First-principles data

Compound & Symmetry & System & Method & Volume [Å³ per atom] \\
\hline
PdAgZnIn & #216 & - & PET-OMAD-S (machine-learned potential) & 16.2 \\
ScPtGa & P-6m2 & - & HSE06 & 17.4 \\
HfSnS4 & #30 & - & PET-OMAD-S (machine-learned potential) & 21.7 \\
Li2ZnSiS2Se2 & #5 & - & vdW-DF3-opt2 & 20.6 \\
ZrNi2In3 & #191 & - & r2SCAN & 18.4 \\
Sn2Ge3S2Se3 & R3m & - & MACE-MPA-0 (machine-learned potential) & 24.5 \\
Ba3In4O9 & #148 & - & MACE-MPA-0+D3(BJ) (machine-learned potential) & 15.8 \\
WH & P63/mmc & - & PBEsol & 8.7 \\
chalcopyrite AuInTe2 & - & - & LDA & 32.5 \\
MgPb3SnS5 & #160 & ε_[0001] = -1.2%, uniaxial & PBE0-1/3 & 24.1 \\
AuBiS2 & #166 & under biaxial strain of -0.75% in the (0001) plane & PET-OMat-S (machine-learned potential) & 29.4 \\
WMoO4 & #44 & - & PBEsol & 16.9 \\
BaPdZn2Si & #107 & - & PBEsol & 20.0 \\
ScHf2B6 & P6/mmm & - & mBEEF & 9.8 \\
Rh4IrAl5 & #123 & - & PBEsol & 13.2 \\
CdHg2ZnS4 & Cm & -1% uniaxial strain along [100] & LDA & 23.1 \\